Computed values

Formula & Symmetry & Theory & Remark & Formation energy referenced to the Pnma phases of BiSF and SbSF [meV per atom] \\
\hline
monoclinic Bi$_3$F$_4$S$_4$Sb & Pm & rVV10 & doubtful: the cell and its end members may not have kept one structure & 0.738 \\
orthorhombic BiF$_2$S$_2$Sb & Pmn2$_1$ & r2SCAN+D3(BJ) & doubtful: the cell and its end members may not have kept one structure & 5.032 \\
monoclinic BiF$_4$S$_4$Sb$_3$ & Pm & rVV10 & doubtful: the cell and its end members may not have kept one structure & 1.948 \\